{"compound": "wurtzite AlN", "space_group": "P63mc", "system": "Zn on Al's site next to a vacancy of N, charge -1, spin 1/2, about Cs symmetry, nucleus: N with 4 Al at 1.88 to 1.90 Å, 3.72 Å from the atom with the most spin, mean of 2 alike", "method": "r2SCAN on HSE06 geometries", "remark": "in a test radical the isotropic part was over 25% off the all-electron value", "isotropic part of the nitrogen-14 hyperfine tensor [MHz]": 14.4, "¹⁴N anisotropic hyperfine constant b (A∥ = a + 2b) [MHz]": 1.48}
{"compound": "wurtzite GaN", "space_group": "P63mc", "system": "Re on Ga's site, charge +2, spin 1, about C3v symmetry, nucleus: N with 4 Ga at 1.93 to 1.96 Å, 3.77 Å from the atom with the most spin, mean of 6 alike", "method": "PBEsol on HSE06 geometries", "isotropic part of the nitrogen-14 hyperfine tensor [MHz]": 0.98, "¹⁴N anisotropic hyperfine constant b (A∥ = a + 2b) [MHz]": 0.16, "net unpaired spin inside the atomic Voronoi polyhedron [electrons]": 0.007}
{"compound": "c-BN", "system": "C_N-C_N, charge +1, spin 1/2, about C2v symmetry, nucleus: N with 4 B at 1.54 to 1.57 Å, 2.43 Å from the atom with the most spin, mean of 2 alike", "method": "HSE06", "isotropic part of the nitrogen-14 hyperfine tensor [MHz]": 11.1, "¹⁴N anisotropic hyperfine constant b (A∥ = a + 2b) [MHz]": 4.55, "¹⁴N NQCC [MHz]": 0.28, "asymmetry parameter of the electric-field-gradient (EFG) tensor": 0.89, "net unpaired spin inside the atomic Voronoi polyhedron [electrons]": 0.077, "integrated s spin density inside the atomic PAW sphere [electrons]": 0.005}